DFT results

HSE06-D3(BJ)//r2SCAN+rVV10 gives the etch step (*Si)2(*SiCl)SnCl → the surface without it + SnCl2(g) (SnCl2 leaving, with its neighbour's Cl; Sn in place of the reacting Si atom) on Cl-terminated Si(100)-(2×1) (one Cl per dimer atom) (1.18 nm² cell) (remark: for the first to leave a perfect terrace; its k-points omit Γ, so the gap may be too wide; other bonds change too) a calculated Eg (thin slab with surface states, after the step, any gaseous product desorbed) of 1.13 eV, a position of the slab's highest occupied electronic level after the step and loss of any gaseous product (vacuum level set to zero) of -6.32 eV and a lowest unoccupied orbital energy ε_LUMO of the slab relative to E_vac (post-step, any volatile product removed) of -5.19 eV.
HSE06-D3(BJ)//r2SCAN+rVV10 predicts that the etch step (*Ge)(*GeH)2Ge(OCH3) + HF(g) → (*Ge)(*GeH)GeF(OCH3) + *GeH2 (HF breaking the Ge-Ge chain bond) on H-Ge(110) surface with each top Ge atom singly terminated (1.36 nm² cell) (remark: its k-points omit Γ, so the gap may be too wide) has a calculated HOMO–LUMO gap of the thin slab before the step, including surface states of 2.48 eV, a vacuum-aligned HOMO level of the starting slab of -5.02 eV, a vacuum-referenced lowest unoccupied eigenvalue of the slab prior to the step of -2.54 eV, a calculated energy gap Eg of the thin slab with its surface states at the transition state of 2.08 eV and a calculated HOMO–LUMO gap of the thin slab with the reaction products adsorbed, including surface states of 2.41 eV.
HSE06-D3(BJ)//r2SCAN+rVV10 predicts that the etch step (*N)SiF3 + HF(g) → *NH + SiF4(g) (HF breaking the last Si-N back bond; once the site has reacted with 2 HF) on amorphous Si3N4 with 4.3 NH2 and 4.3 NH per nm² (at the Si that starts bonded to F at 1.58, F at 1.58, F at 1.58 and N at 1.67 Å, whose 1.67 Å bond breaks, 1.16 nm² cell) (remark: its edge-sharing tetrahedra may be unusually reactive; one patch of a glass that a learned potential made; one site of one small amorphous model; the surface is metastable, as it has a lower form) has a calculated Eg (thin slab with surface states, after the step, any gaseous product desorbed) of 4.25 eV, a position of the slab's highest occupied electronic level after the step and loss of any gaseous product (vacuum level set to zero) of -5.10 eV and a lowest unoccupied orbital energy ε_LUMO of the slab relative to E_vac (post-step, any volatile product removed) of -0.85 eV.
HSE06-D3(BJ)//r2SCAN+rVV10 predicts that the reaction O-Sn(NMe2)2(OH)* + H2O → O-Sn(NMe2)(OH)2* + HNMe2 (co-reactant's ligand exchange; following O-H* + Sn(NMe2)4 → O-Sn(NMe2)3* + HNMe2 and then O-Sn(NMe2)3* + H2O → O-Sn(NMe2)2(OH)* + HNMe2; the grafted Sn is bonded to one O of the surface) on (101)-oriented alpha-cristobalite SiO2 with a silanol number of 4.9 OH/nm2 (all single silanols) (1.63 nm² cell) has a calculated HOMO–LUMO gap of the thin slab before reaction (including surface states) of 4.64 eV, a vacuum-referenced highest occupied level of the unreacted slab of -6.27 eV, a lowest unoccupied eigenvalue of the slab prior to the step (E_vac = 0) of -1.64 eV, a calculated band gap Eg of the thin slab with surface states at the transition-state geometry of 4.17 eV, a calculated post-reaction bandgap of the thin slab with surface states included and any volatile product desorbed of 4.51 eV and an ε_HOMO of the product slab relative to the vacuum level after removal of any volatile product of -6.60 eV.
HSE06-D3(BJ)//r2SCAN+rVV10 predicts that the reaction AlCH3(g) + H* → AlH(CH3)* (insertion in a surface bond) at a surface Si atom on (11-20)-oriented 4H-SiC with its surface capped by H atoms (1.07 nm² cell) (remark: its k-points omit Γ, so the gap may be too wide) has a calculated HOMO–LUMO gap of the thin slab before reaction (including surface states) of 4.53 eV, a vacuum-referenced highest occupied level of the unreacted slab of -5.99 eV, a lowest unoccupied eigenvalue of the slab prior to the step (E_vac = 0) of -1.46 eV, a calculated band gap Eg of the thin slab with surface states at the transition-state geometry of 2.69 eV and a calculated HOMO–LUMO gap of the thin slab with adsorbed reaction products (including surface states) of 3.89 eV.